Q³ α-cristobalite SiO2(101) surface (4.9 SiOH nm⁻²), band of the antisymmetric Sn-O stretch of OH bonded to Sn (one mode per cell) at the reacting site before the step Sn-O-H* + HfCl4 → Sn-O-HfCl3* + HCl (earlier: SnCl4 binds at O-H and loses Cl as HCl, then H2O replaces the grafted group's Cl with OH, releasing HCl (three times)), cell area 1.6 nm²; GGA-PBEsol; average interatomic distance in the bonds that stretch: 1.999 angstrom